{"compound": "tetragonal Rh3TiMg2", "space_group": "P4/mmm", "method": "DFT-r2SCAN", "calculated band gap [eV]": 0.00}